First-principles data

H-terminated Si(001)-(2×1), reaction Si2H6(g) + H* → SiH3* + SiH4(g) (exchange with a surface group; the molecule's Si atom gives one of its own H atoms to the leaving group, and takes the surface's) at a surface Si atom, 2.36 nm² cell by r²SCAN+rVV10 => Si-Si bond length of the newly formed bond in the product 2.34 Å, Si-H bond length of the newly formed bond in the product 1.49 Å